gaseous AcOMe, name: methyl acetate by binary-encounter-Bethe (BEB) theory on G0W0 levels//ωB97X-D3(BJ) (remark: not checked against measurements) → total electron-impact ionization cross section at 100 eV 10.7 Å², total electron-impact ionization cross section at 200 eV 8.88 Å², total electron-impact ionization cross section at 500 eV 5.40 Å², total electron-impact ionization cross section at 1000 eV 3.32 Å²
reaction Pt(CH3)3(Cp)* → Pt(CH3)2(Cp)* + CH3* on Pt(111) by optB88-vdW//rev-vdW-DF2 (remark: the same calculation in rev-vdW-DF2 missed its lab check) → activation barrier from the adsorbed reactant 1.45 eV, energy of the transition state relative to the gas-phase reactant 0.16 eV
reaction MoO2(acac)2* + O* → MoO2(acac)* + CH3C(O)2CHC(CH3)O* on Mo(111), acac: acetylacetonate by r²SCAN+rVV10//rev-vdW-DF2 (remark: this method puts whole depositions too far uphill) → reaction energy (each species adsorbed separately) -0.64 eV
PdSi [Pnma], cleavage on the (101) plane, MnP-type structure, axes b < a < c, cut between atomic planes 0.85 Å apart, with Si outermost on both sides by PBEsol on rescaled r²SCAN geometries (remark: not checked against measurements) → relaxed work of separation (both faces together, in the 1×1 cell) 2.92 J/m², rigid work of separation (both faces together, unrelaxed) 3.46 J/m², peak traction (in rigid separation, estimated at r2SCAN's peak opening) 26.2 GPa
bilayer of ZrSSe (S-Zr-Se from the bottom) in AbC BcA stacking, sites lettered from the bottom, anions in capitals by DFT-LDA (remark: not checked against measurements) → energy relative to AbC AbC stacking 44.72 meV per unit cell, interlayer spacing between the facing atomic planes 2.995 Å, electrostatic potential step (vacuum above minus below) -175.3 mV, interlayer shear mode of rigid layers 8.4 cm-1, interlayer breathing mode of rigid layers 34.6 cm-1
a-InGaO (In:Ga = 1:5), O atom (neighbours Ga at 1.89 Å (which has 4 O), Ga at 1.95 Å (5 O), Ga at 2.13 Å (5 O), In at 2.64 Å (6 O); 1.8 Å from the defect) at an O vacancy (charge +2; the missing O was bonded to 3 Ga; nearest metals Ga at 1.9 Å, Ga at 1.9 Å, Ga at 2.0 Å, Ga at 3.5 Å and Ga at 3.6 Å) by r²SCAN with a full core hole (remark: such values missed their lab check; a learned potential made the glass) → shift of the onset of the O K-edge absorption (relative to the same atom without the defect) 0.04 eV, shift of the centroid of the O K-edge absorption (relative to the same atom without the defect) -0.47 eV
4H-SiC, pair made of Be replacing Si and vanadium replacing Si, in its lowest form at each charge by DD-r²SCAN (remark: not checked against measurements) → relaxation volume (charge 0) 1.6 Å³, slope of the formation energy with tensile biaxial strain in the (001) plane (charge 0) -72 meV/%, slope of the formation energy with tensile strain under uniaxial stress along [100] (charge 0, minimum over orientations) -38 meV/%, slope of the formation energy with tensile strain under uniaxial stress along [100] (charge 0, maximum over orientations) -19 meV/%
AlCl3 adsorbed on Al-terminated γ-TiAl(110) precovered with 4.4 N(CH3)2 per nm², 1.37 nm² cell by RPBE//rev-vdW-DF2 (remark: the same calculation in rev-vdW-DF2 missed its lab check on clean surfaces; the surface itself rearranges; the layer rearranges into a higher form than its reference, and a lower one may exist; it binds differently on the clean surface) → change in adsorption energy from the clean surface (positive if weaker) 1.75 eV
a-Al2O3 functionalized with OH at 7.2 groups/nm², Mo atom (bonded to 4 N) of intact adsorbed Mo(NtBu)2(NMe2)2, coverage 0.45 per nm² by PBEsol ΔSCF on r²SCAN+rVV10 geometries (remark: its lab check passed, but had no case like this; one small patch, and a learned potential made the glass; the surface is metastable, as it has a lower form; its calibration, in a metal, may not carry over; at best metastable, as a reacted form is lower; a bond of the surface opens; less sure for a transition metal in a compound) → core-level Mo 3d5/2 binding energy (from the vacuum level of the adsorbate-free surface, calibrated to one measured line) 235.50 eV
the reaction Ti(N(CH3)2)2Cl2* → Ti(N(CH3)2)Cl2* + N(CH3)2* on Al-terminated Al3Ti(110) precovered with 7.1 CH3 per nm², 1.4 nm² cell by harmonic transition-state theory on rev-vdW-DF2 (remark: this method missed its lab check on clean surfaces' barriers; the layer has a lower arrangement that the search missed; the layer rearranges into a higher form than its reference, and a lower one may exist; the search may have missed a lower arrangement of the layer; the layer is metastable; only an estimate, as no saddle converged; may be too fast, as any rise to the separated fragments isn't counted) → log10 of the reaction probability per collision from the gas (300 °C, if the layer doesn't block it) -31.5
Si30C10O55H30 supercell representing OSG (SiCOH) with 1 terminal methyl per 3 Si, reaction Si-O + HBr → Si-Br + H-O of one molecule with one Si-O bond, at one 1.61 Å bond picked as typical, with the attacked Si bonded to 4 O, and the leaving O to 2 Si at an angle of 138° to the bond by r²SCAN on r²SCAN+rVV10 geometries (remark: barely checked against measurements; the glass is a bond-switching model; probably about 0.2 eV too low, to judge by coupled cluster on molecules) → transition-state energy (relative to the free gas and the empty glass) 1.91 eV, activation barrier (from the molecule's lowest state beside the bond) 2.13 eV
amorphous In-Zn oxide (In:Zn = 2:1), O atom (bonded to 2 In and 2 Zn; 3.86 Å from the defect) at an O vacancy with one H 3.8 Å away (charge -1; as H on metal; the missing O was bonded to 3 In and 1 Zn; the metals nearest to the vacant site are Zn at 1.8 Å, In at 1.8 Å, In at 2.2 Å, Zn at 2.9 Å and In at 3.2 Å) by LAK on r²SCAN geometries (remark: such values missed their lab check; a learned potential made the glass; it may ionize in a larger cell; metals trap two of the electrons, and in HSE06 such forms are almost never as stable as charge +1) → quadrupole coupling C_Q of ¹⁷O 2.19 MHz
quartz-type GeO2, Si replacing Ge (Si(Ge)), charge 0, C2 symmetry, local vibrational mode: the 9th highest of 10, in a phonon gap by r2SCAN meta-GGA (remark: its lab check passed, but had no case like this) → harmonic wavenumber 376 cm-1, harmonic wavenumber (³⁰Si in place of ²⁸Si at the defect's Si) 374 cm-1
single Pb atom adsorbed on monolayer MoSe2 by transition-state theory on PBEsol (remark: the same calculation in r2SCAN+rVV10 missed its lab check on barriers; the prefactor is assumed, and may be tenfold off; only a scale, as the barrier is under 3 kT) → rate per path of hopping in the easiest direction (250 °C) 1.2e+12 s⁻¹, rate per path of hopping in the easiest direction (400 °C) 2.5e+12 s⁻¹
rutile GeO<sub>2</sub> (P42/mnm) with Ce at 2.08% of the Ge positions and a dopant density of 7.5 × 10²⁰ /cm³, neutral dopant superlattice, lattice fixed at the undoped r2SCAN value, D<sub>2h</sub> site, without SOC by TASK on r²SCAN geometries (remark: not checked against measurements; another form is close in energy, and other methods may prefer it) → shift of the valence band edge on doping (aligned at the host's cores) 0.007 eV, spectral weight kept by the valence band edge 97 %, share of the valence band edge on Ce 0.0 %, shift of the conduction band edge on doping (aligned at the host's cores) 0.135 eV, spectral weight kept by the conduction band edge 94 %, share of the conduction band edge on Ce 0.1 %
Ti2N [P42/mnm], Br trapped at a vacancy of Ti by r2SCAN meta-GGA (remark: not checked against measurements) → log10 of the vacancies per host atom needed to trap half of the Br (100 °C) -47.9, log10 of the vacancies per host atom needed to trap half of the Br (400 °C) -26.6, log10 of the vacancies per host atom needed to trap half of the Br (800 °C) -16.7
Si dangling bond (backed by two Si and one Ge) with B in place of the Si near the interface of HfO2/SiO2 on Si0.75Ge0.25(001) strained to Si, 0.5 Å into the Si0.75Ge0.25 from interface 1, the upper (001) face of Si0.75Ge0.25 against SiO2 by HSE06 hybrid DFT (remark: one site in one model; this method missed its lab check) → transition level above valence band of Si0.75Ge0.25 (0/-1) 0.73 eV
6-cation-layer unsupported (101) slab of anatase TiO2 (space group I41/amd), 2×1 cell, bare, doped with 1 Ba for Ti and 1 O vacancy per 39 Å² cell, dopants in the second cation layer by one-shot HSE06 on r²SCAN+rVV10 orbitals and geometries (remark: not checked against measurements) → solution energy (taking up rock-salt BaO and giving off rutile TiO2) 0.238 eV per Ba
CH3NCH* dissociation to CH3NC* + H* at the (111) surface of nickel by optB88-vdW//rev-vdW-DF2 (remark: not checked against measurements) → reaction energy (each species adsorbed separately) -0.19 eV
(100) surface of δ-ZnCl2, reaction ZnI* + Cl* → Zn vacancy + ZnClI(g) at a top Zn atom (originally bonded to 4 Cl), 1.82 nm² cell by r²SCAN+rVV10 (remark: not checked against measurements) → desorption energy of the etch product 2.58 eV
a shorted capacitor of wurtzite Al0.67Sc0.33N (0001) between VN(001) electrodes, 8 cation planes thick, ordered alloy with zigzag chains of the rarer cation, rock-salt VN strained to fit the film, abrupt single-domain model by r²SCAN+rVV10 (remark: not checked against measurements) → out-of-plane polarization in the film's middle as a share of the bulk's 94 %
GaAs, vanadium replacing Ga, charge 0, spin 1, about Td symmetry, nucleus: As with 4 Ga at 2.45 to 2.46 Å, 6.18 Å from the atom with the most spin, mean of 12 alike by r²SCAN on HSE06 geometries → quadrupole coupling eQVzz/h of ⁷⁵As 1.73 MHz, net spin on the atom (in its Voronoi cell) -0.003 electrons
cleavage of SiH3Cl* into SiH3* + Cl* on a CoSi2(111) slab terminated by Si and pre-covered by 1.8 PF3 per nm², 1.12 nm² cell by harmonic transition-state theory on optB88-vdW//rev-vdW-DF2 (remark: the same calculation in rev-vdW-DF2 missed its lab check on clean surfaces' barriers) → log10 of the forward rate constant in s⁻¹ (200 °C) 3.5, log10 of the forward rate constant in s⁻¹ (300 °C) 4.9, log10 of the forward rate constant in s⁻¹ (400 °C) 5.9, log10 of the backward rate constant in s⁻¹ (300 °C, per site at unit coverages) 1.5, log10 of the reaction probability per collision from the gas (300 °C, if the layer doesn't block it) -6.4
amorphous phase of In-Ga-Zn-O with 1:1:4 cation stoichiometry, O atom (of those within 4 Å) whose 1s level changes most at an O vacancy holding one H (charge +1) by r2SCAN meta-GGA (remark: such values missed their lab check; a learned potential made the glass; some sites include a lasting rearrangement of the glass) → size of the quadrupole coupling C_Q of ¹⁷O (mean over 18 sites) 2.93 MHz, size of the quadrupole coupling C_Q of ¹⁷O (lowest of 18 sites) 1.07 MHz, size of the quadrupole coupling C_Q of ¹⁷O (highest of 18 sites) 5.55 MHz, scatter (1σ) of the size of the quadrupole coupling C_Q of ¹⁷O (over 18 sites) 1.22 MHz, size of the quadrupole coupling C_Q of ¹⁷O (mean over the 4 sites where it's bonded to 1 Ga and 3 Zn) 2.97 MHz, size of the quadrupole coupling C_Q of ¹⁷O (mean over the 4 sites where it's bonded to 2 In and 2 Zn) 2.70 MHz
GaN, pair made of O replacing N and a Ga vacancy (O(N)–V(Ga)), net spin 2 μB at charge 0 and 1 μB at charge -1 by HISS (remark: the spin is unsure; such values missed their lab check) → relaxation energy (charge 0, from the geometry of charge -1) 0.71 eV, Huang Rhys factor (charge 0, from the geometry of charge -1) 16, effective phonon energy (charge 0, along the 0/-1 configuration coordinate) 38 meV, relaxation energy (charge -1, from the geometry of charge 0) 0.74 eV, Huang Rhys factor (charge -1, from the geometry of charge 0) 16, effective phonon energy (charge -1, along the 0/-1 configuration coordinate) 40 meV
H interstitial in amorphous In-W-O (In:W = 5:1), 165-atom sample no. 6 by HSE06 hybrid DFT (remark: a learned potential made the glass; not checked against measurements; the RPA puts such levels lower in energy) → transition level below conduction band (+1/-1, between each charge's most stable site, counting only the hydride at -1) -0.73 eV, transition level below conduction band (+1/-1, between each charge's most stable site) -0.39 eV
the reaction Al(CH3)2Cl* → Al(CH3)2* + Cl* on Al/Ni-terminated NiAl(110) precovered with 3.2 CH2CHCH2 per nm², 0.94 nm² cell by rev-vdW-DF2 (remark: the saddle has no imaginary mode on a rigid slab) → Al-Cl distance in the transition state (breaking bond) 3.63 Å, net Bader charge on the adsorbate in the transition state -0.22 e, zero-point correction to the forward barrier -0.02 eV
gas-phase ligand exchange MoO2(acac)2 + BCl3 → MoO2(acac)Cl + BCl2OC(CH3)(CHC(CH3)(O)), acac: acetylacetonate by PW6B95-D3(BJ)//ωB97X-D3(BJ) (remark: not checked against measurements; part of the path wasn't followed, so the barrier may be higher) → transition-state enthalpy at 298 K (relative to the separated reactants, singlet path) 23.8 kJ/mol
Ni2Al3 [No. 164], V_Ni–Cl complex by RPBE on rescaled r²SCAN geometries (remark: not checked against measurements; the lowest interstitial has a host atom off its site, which may take a high barrier to reach; in the undisturbed crystal it would dissolve less, bind to vacancies much more strongly and perhaps move faster) → log10 of the vacancies per host atom needed to trap half of the Cl (100 °C) -17.1, log10 of the vacancies per host atom needed to trap half of the Cl (400 °C) -9.3, log10 of the vacancies per host atom needed to trap half of the Cl (800 °C) -5.7
amorphous phase of In-Ga-Zn-O with 10:1:1 cation stoichiometry, O atom (bonded to 3 In and 1 Zn; 2.80 Å from the defect) at an O vacancy holding two H (charge +2; as one H on metal and a hydroxyl; the missing O was bonded to 3 In and 1 Ga; nearest metals Ga at 1.8 Å, In at 2.2 Å, In at 2.5 Å, In at 2.8 Å and In at 3.6 Å) by r2SCAN meta-GGA (remark: not checked against measurements; a learned potential made the glass; includes a lasting rearrangement of the glass; without the cell's charged background, about 0.2 eV higher per unit of positive charge; with the core hole its sign may differ) → initial-state O 1s binding-energy shift (relative to its element's mean in the defect-free film) 0.69 eV, initial-state O 1s binding-energy shift (relative to the same atom without the defect) 0.22 eV
stack of ZrO2 (monoclinic, (010) orientation) between TiN(001) electrodes with its oxygen content raised by 5.5 atoms/nm², interstitial Cl (2.3 Å into the monoclinic ZrO2(010) from the electrode's outer plane; nearest its centre are Cl at 0.0 Å, O at 2.4 Å and Ti at 2.5 Å) in a stack by PBEsol on r²SCAN geometries (remark: atoms' shifts narrowly missed their lab check; one small model of the interface) → initial-state N 1s binding-energy shift caused by the defect (one atom 2.9 Å from the defect's centre) -0.19 eV, initial-state O 1s binding-energy shift caused by the defect (one atom 3.0 Å from the defect's centre, the 3rd highest in value of 3 sorts there) -0.08 eV, initial-state O 1s binding-energy shift caused by the defect (one atom 3.0 Å from the defect's centre, the 2nd highest in value of 3 sorts there) 0.02 eV, initial-state O 1s binding-energy shift caused by the defect (one atom 3.0 Å from the defect's centre, the highest in value of 3 sorts there) 0.20 eV, initial-state N 1s binding-energy shift caused by the defect (one atom 3.1 Å from the defect's centre) -0.04 eV, initial-state Ti 2p binding-energy shift caused by the defect (one atom 3.2 Å from the defect's centre) 0.19 eV
distorted cubic TaN(100) without adsorbates, Si atom (bonded to O and 3 C) of intact adsorbed SiMe3(OMe), coverage 0.65 per nm² by RPBE ΔSCF on r²SCAN+rVV10 geometries (remark: its lab check passed, but had no case like this; the thin slab distorts; the surface is metastable, as it has a lower form; the slab is probably too thin, so it may be 0.4 eV off; at best metastable, as a reacted form is lower; the hole is probably overscreened in this small cell) → core-level Si 2p3/2 binding energy (from the Fermi level, calibrated to one measured line) 102.69 eV